Computed values

| compound | symmetry | system | functional | remark | result |
|---|---|---|---|---|---|
| Tl3TiOF5 | P1 | Sb substituting for Ti, 1 in 4 | r²SCAN | doubtful: two programs disagree under PBEsol | ΔE_sub 7.31 eV |
| MnAgZn | P4/nmm | - | PET-OMat-S (machine-learned potential) | without LO-TO splitting | highest-frequency Γ mode without LO–TO splitting 284 cm⁻¹ |
| BaCaGa2Si2 | P63/mmc | neutral Si-on-Ga antisite, 36-atom cell, from the pure elements | DFT-LDA | doubtful: it includes the strain energy of another functional's geometry | formation energy E_f 0.20 eV |
| La4Zn4SiGe3 | Imm2, orthorhombic | - | r²SCAN | - | B_0 78 GPa |